Calculated properties

Within r2SCAN+rVV10, Fe1 Nb1 Te3 [#11] is found to have a largest atomic moment of 2.85 μB, a magnetisation of 0.00 T and a lead of parallel spins over the best other order of -82 meV per magnetic atom. Within r2SCAN, teepleite (Na2[B(OH)4]Cl) is found to have a formation energy of -1.7 eV per atom. Ca1 La1 Mn1 Nb1 O6 [#7] was studied in r2SCAN, where its shear modulus equals 64 GPa and its Young's modulus equals 169 GPa. Within r2SCAN with the coupling to phonons, Mg1 N1 Ti3 [#221] is found to have a Sommerfeld coefficient γ in r2SCAN, with any correction for spin-orbit coupling of 9.22 mJ/(mol K²). CsCuO2 [Cmcm] was studied in AMSET without the carriers' screening of phonons (r2SCAN's bands fitted to HSE06's, with spin-orbit coupling), where its mobility of holes at 300 K by AMSET equals 1 cm²/(V s), its peak power factor with holes at 300 K by AMSET equals 1.9 μW/(cm K²), its Seebeck coefficient with 10¹⁹ holes per cm³ at 300 K by AMSET equals 495 μV/K, its peak figure of merit with holes at 300 K for an assumed lattice equals 0.06, its mobility of holes at 300 K by AMSET along the second-best axis equals 1 cm²/(V s) and its rate at which polar phonons scatter holes in the pure crystal at 300 K equals 547.2 per ps. Within r2SCAN+rVV10, Cu1 Dy1 Eu1 S3 [#62] (remark: 4f moments left out; the magnetic order is undecided) is found to have a largest atomic moment of 6.81 μB, a magnetisation of 0.00 T and a lead of parallel spins over the best other order of -1 meV per magnetic atom. Within rev-vdW-DF2, aluminum monosulfide [#194] is found to have a volume of 22 Å³ per atom. The (13-1) surface of Fe1 Ni6 Zr2 [#12] was studied in r2SCAN, where its work function equals 4.0 eV. Within r2SCAN, the (001) surface of Sr3Pt4Cd7 [C2/m] is found to have a surface energy of 0.7 J/m². Within perturbation theory (r2SCAN), Ca3Al2P4 [C2/c] is found to have an electronic permittivity, as AMSET was given it of 7.7. TlCuTiSe3 [Cmcm] was studied in HSE06, where its formation energy equals -0.8 eV per atom. Within HSE06, Be1 Cd4 S5 [#82] is found to have a lattice thermal conductivity along a at 300 K by the Boltzmann equation in HSE06 of 7.04 W/(m K), a lattice thermal conductivity along b at 300 K by the Boltzmann equation in HSE06 of 7.04 W/(m K), a lattice thermal conductivity along c at 300 K by the Boltzmann equation in HSE06 of 5.95 W/(m K), a free path beyond which half of the heat is carried at 300 K by the Boltzmann equation in HSE06 of 208.3 nm, a mean lattice thermal conductivity with one isotope of each element at 300 K by the Boltzmann equation in HSE06 of 6.84 W/(m K) and a share of the heat-carrying phonons' scattering that is by four-phonon collisions at 300 K by the Boltzmann equation in HSE06 of 12.5 %. Al2 Au1 Sc1 [#63] was studied in r2SCAN, where its density equals 6.90 g/cm³, its energy above competing phases equals 5 meV/atom, its cohesive energy equals 4.33 eV/atom and its states at Fermi level equals 0.32 per eV per atom. Within r2SCAN, Mn1 Zn5 Zr6 [#71] is found to have a theoretical band gap of 0.0 eV. Within r2SCAN, the (112) surface of Fe3Co4Ge [P4/mmm] is found to have a work function of 4.8 eV. Within r2SCAN, harmonic, Rh4 Sn1 Zn3 [#123] is found to have a top of the phonon spectrum by r2SCAN of 259 cm⁻¹, a lowest phonon among the waves that double the cell (negative if imaginary) by r2SCAN of 70 cm⁻¹, a ratio of the lowest phonon gap's upper edge to its lower (1 if there is no gap) by r2SCAN of 1, a root-mean-square displacement of Zn along one axis at 0 K by r2SCAN of 0.0403 Å, a mean frequency of Zn's vibrations by r2SCAN of 175 cm⁻¹ and a mean force constant of Zn by r2SCAN of 126 N/m.